HSE06 + SOC predicts that CaCu4As2 in R-3m has a Seebeck coefficient S (undoped, DOS scattering, 300 K) of -10 μV K⁻¹, a Seebeck coefficient S (undoped, DOS scattering, 600 K) of -7 μV K⁻¹ and a Seebeck coefficient S (undoped, DOS scattering, 900 K) of -6 μV K⁻¹. r2SCAN+U gives CoNbO4 in C2/m an average linear CTE at 200 K of 1.9 ×10⁻⁶ K⁻¹, an average linear CTE at room temperature of 3.1 ×10⁻⁶ K⁻¹, an average linear CTE at 400 K of 3.8 ×10⁻⁶ K⁻¹, an average linear CTE at 500 K of 4.2 ×10⁻⁶ K⁻¹, an average linear CTE at 700 K of 4.6 ×10⁻⁶ K⁻¹ and an average linear CTE at 1000 K of 4.9 ×10⁻⁶ K⁻¹.